Simulation summary

VRuMo2O10 [P4] by HSE06 => DOS within ~0.4 eV of EF 0.056 states/eV per atom, electron spin polarization in an energy window around EF 1.46 %, maximum spin magnetic moment on a single atom 0.773 μ_B
monoclinic FeAsO4 [P21/c], Co substituting for Fe, 1 in 8 by r²SCAN+rVV10 (remark: not the ground state; doubtful: it includes the strain energy of another functional's geometry) => substitution energy 1.60 eV
tetragonal cesium gold manganese bromide (Cs2AuMnBr6) [I4/mmm, #139] by r2SCAN => maximum spin magnetic moment on a single atom 4.012 μ_B
monoclinic Nb4Pd9Pt3 intermetallic [Cm, #8] by r2SCAN => atomic volume 15.4 Å^3/atom
PdPb2 intermetallic, slab model of the (100) surface, about 14 Å thick by PBEsol => E_vac − EF 3.85 eV
rhombohedral Y2MnSe3S [R-3m, #166] by PBEsol+DMFT => largest screened d-shell local moment in the paramagnetic phase 4.770 μ_B, largest instantaneous d-electron local moment 4.794 μ_B
orthorhombic yttrium copper silicide (YCuSi) [Pmmm, #47], Ga(Si), 1 in 8 by r2SCAN => unit cell dimension a 3.871 Å, lattice parameter b 4.084 Å, cell length c 7.103 Å, average distance from the dopant site to its 3 nearest neighbors 2.397 Å, relative variation of the volume per atom 0.452 %
trigonal strontium magnesium copper arsenide (Sr3Mg2Cu2As4) [P-3m1, #164] by PET-OMat-S+D3(BJ) (machine-learned potential) => modulus of rigidity (Hill average) 42.04 GPa, polycrystalline Young's modulus (Hill) 101.3 GPa, stiffness matrix element C11 125.1 GPa, stiffness matrix element C12 33.96 GPa, stiffness matrix element C13 28.82 GPa, stiffness matrix element C33 88.27 GPa
Ag4CuIn [P3m1] by MACE-MPA-0 (machine-learned potential) => K0 74 GPa
monoclinic HfTaSeTeS2 [Pm, #6] by HSE06 (remark: doubtful: it includes the strain energy of another functional's geometry) => enthalpy of mixing ΔH_mix from the Pm end members HfTaSeTe3 and HfTaSeS3 21.71 meV/atom
triclinic LaZnGa3 intermetallic [P-1, #2] by HSE06 => DOS within ~0.4 eV of EF 0.258 states/eV per atom
rhombohedral CaZnAsCl [R-3m, #166] by PET-OMAD-S+D3(BJ) (machine-learned potential) => lowest ω_opt(Γ) (< 0 if imaginary) 46.95 cm^-1
Ni7B3 [P63mc], neutral B vacancy, 40-atom cell by r2SCAN => DOS within ~0.4 eV of EF 0.675 states/eV per atom
trigonal RbAgSiF6 [P312, #149] by AM05 => theoretical widest DOS gap near the Fermi level EF 3.400 eV, theoretical occupied-unoccupied gap 3.400 eV
PtAg intermetallic, slab model of the (10-11) surface, about 9 Å thick ({20-21} on the underlying hexagonal axes), with Zn for the outermost Ag by r2SCAN => DOS within ~0.2 eV of EF 0.673 states/eV per atom
MnCu2Zn6 [C2/m], (010) surface, 7.6 Å film by r2SCAN (remark: not the ground state) => magnetization M 0.41 Bohr magnetons per atom